rev-vdW-DF2//r2SCAN+rVV10 predicts that the reaction O-WCl4* + SiH4 → O-WHCl3* + SiH3Cl (ligand swap with a co-reactant; following O-H* + WCl5 → O-WCl4* + HCl; the grafted W is bonded to one O and one OH of the surface) on OH-terminated α-cristobalite SiO<sub>2</sub>(101), 4.9 single SiOH/nm² (surface cell area 1.63 nm²) (remark: not checked against measurements) has an adsorption energy before reaction (negative if bound) of -0.28 eV, a reaction energy (from the separated reactants to the separated products) of 0.29 eV, a reaction energy (from the separated reactants to the separated products, at the best site found) of 0.26 eV, a reaction energy (from the separated reactants to the adsorbed products, before desorption) of -0.04 eV and a desorption energy of the gaseous product of 0.34 eV.